Computed values

PbSiGe2 (space group Pmm2); SCAN; density of electronic states g(E) within roughly 0.2 eV on either side of the Fermi level 0.080 states/eV per atom